{"compound": "Zr2MnSi2", "space_group": "C2/m", "method": "r2SCAN", "plasma frequency [eV]": 1.89, "rms Fermi velocity [×10⁵ m/s]": 2.46, "resistivity times mean free path [×10⁻¹⁶ Ω m²]": 37.0, "lowest plasma frequency [eV]": 1.43, "highest plasma frequency [eV]": 2.20, "resistivity times mean free path along best axis [×10⁻¹⁶ Ω m²]": 29.5}
{"compound": "C6H6CuN2O4", "space_group": "C2/c, monoclinic", "method": "r²SCAN+rVV10", "mean Bader charge (Cu) [e]": 1.23, "mean Bader charge (C) [e]": 0.94, "mean Bader charge (O) [e]": -1.25, "mean Bader charge (N) [e]": -1.32, "mean Bader charge (H) [e]": 0.13}